DFT results

Crystal  Space group  Case  Functional  Result
AuCa2P  No. 11  197Au Mössbauer spectroscopy  r²SCAN  quadrupolar splitting for Au 3.49 mm/s; Vzz(Au) 31.9 ×10²¹ V/m²; asymmetry parameter of the electric field gradient at Au 0.44
Cu2IrCa2  No. 15  193Ir Mössbauer spectroscopy  r²SCAN  quadrupolar splitting for Ir -2.27 mm/s; Vzz(Ir) -14.7 ×10²¹ V/m²; asymmetry parameter of the electric field gradient at Ir 0.07